Crystal; Symmetry; System; Method; Remark; Result; measured
MoMnIrSi; F-43m; -; r2SCAN+rVV10; doubtful; "N(E) within ~0.2 eV of E_F 0.281 states/eV per atom; average Fermi velocity 3.496 10⁵ m/s; spin polarization near the Fermi level 67.60 %; largest local magnetic moment (spin contribution) 3.085 Bohr magnetons"; -
intermetallic TiTaCo2Al2; Pm; -; DFT (PBEsol); -; V/N 14 A^3/atom; -
Cd2Cs2Cu2SSe3; Cm; -; DFT (PBEsol); -; computed bandgap energy 1.8 eV; -
intermetallic NiAu2; C2/m; -; DFT (PBEsol); -; V/N 15 A^3/atom; -
intermetallic Y2Pd2In; -; (100) surface slab, ≈8 Å thick, Pd → Ge substitution at the outermost Pd sites; HSE06 hybrid DFT; -; N(E) within ~0.2 eV of E_F 0.455 states/eV per atom; -
intermetallic Ru2PtNiAl4(110) surface; P4/mmm; d_slab = 8.5 Å; HSE12; -; N(E) within ~0.2 eV of E_F 0.242 states/eV per atom; -
Na3CoO2; P42/mnm; Mg substituting for Na (11-fold site), 1 in 24; r2SCAN+rVV10; -; "M_tot per cell 17 Bohr magnetons; largest local magnetic moment (spin contribution) 1.844 Bohr magnetons"; -
intermetallic Ru7CuAl6; P4/mmm; -; DFT (PBEsol); -; N(E) within ~0.4 eV of E_F 0.886 states/eV per atom; -
InGa3AlN5 (indium gallium aluminum nitride); Imm2; neutral Al vacancy (V_Al), supercell size: 50 atoms; DFT (PBEsol); -; "M_tot per cell 3 Bohr magnetons; largest local magnetic moment (spin contribution) 0.496 Bohr magnetons"; -
Li2CaAg2As2 (lithium calcium silver arsenide); R-3m; (11-20) slab, d_slab = 11.0 Å; DFT (PBEsol); -; N(E) within ~0.2 eV of E_F 0.076 states/eV per atom; -
inverse Heusler AlCoFe2(110) surface; -; d_slab = 6.0 Å; HISS; doubtful: the cells may be in different spin or electronic states, so their differences needn't come from the stated change; electron work function 4.7 eV; -
Ca2VMnO7 (calcium vanadium manganese oxide); Cm; neutral O vacancy (Vac_O) (site 1 of 5), supercell size: 33 atoms; HSE06 hybrid DFT; -; "computed largest energy gap near the Fermi level 2.766 eV; computed energy gap between occupied and unoccupied states 2.766 eV; M_tot per cell 8 Bohr magnetons; largest local magnetic moment (spin contribution) 2.468 Bohr magnetons"; -
intermetallic CaMgAu2(11-20) surface; R-3m; d_slab = 9.3 Å; PET-OMAD-S (machine-learned potential); -; surface energy 0.8 J/m^2; -
Fr2NaInF6; Fm-3m; -; HSE06 hybrid DFT; -; ΔH_f -2.8 eV/atom; -
Zr4NbC4 (zirconium niobium carbide); -; (001) surface slab, ~9 Å thick, indexed on the ordered crystal's axes, outermost C replaced by Ge; optB88-vdW; -; computed bandgap energy 0.0 eV; -
W; Im-3m; Cd substituting for W, 1 in 32; DFT (PBEsol); -; ΔE_sub 2.1 eV; -
intermetallic Hf3ZrPt4Pd8; I4/mmm; -; PET-OMAD-S (machine-learned potential); -; "transverse wave speed c_T in a polycrystalline solid 2.534 km s⁻¹; elastic Debye temperature θ_D 336.8 K"; -
Ba4Nb3O10 (barium niobium oxide); I4/mmm; neutral Ba vacancy (V_Ba) (12-fold site), supercell size: 34 atoms; r2SCAN meta-GGA; -; N(E) within ~0.4 eV of E_F 0.222 states/eV per atom; -
CaMgSb2 (calcium magnesium antimonide); -; (100) surface slab, ~9 Å slab cut parallel to {100} of the tetragonal parent structure, with Cd occupying the outermost Mg sites; DFT (PBEsol); doubtful: the gap is so narrow that the bands may be crossed or inverted; computed direct band gap 0.212 eV; -
Ga3InP3Sb; P3m1; Mg incorporated on the Ga sublattice (Mg_Ga) (next to 1 P and 3 Sb), 1 in every 12 substituted; HSE12s; doubtful; "M_tot per cell 0.000 Bohr magnetons; largest local magnetic moment (spin contribution) 0.000 Bohr magnetons"; -
lead metastannate; I4/mcm; -; rSCAN; -; ΔH_f -1.7 eV/atom; -
AsBaCaCdP(100) surface; Cmc21; d_slab = 8.7 Å; DFT (PBEsol); -; conduction band minimum below the vacuum level 3.0 eV; -
B2BaF10Sr; Imm2; -; r2SCAN meta-GGA; -; electron band mass 0.56 mₑ; -
gallium oxide; R3m; neutral O vacancy (V_O) (site 2 of 3), supercell size: 35 atoms; r2SCAN meta-GGA; -; "computed largest energy gap near the Fermi level 2.695 eV; computed energy gap between occupied and unoccupied states 2.695 eV"; undoped Ga2O3 (C2/m): band gap 4.9 eV (direct)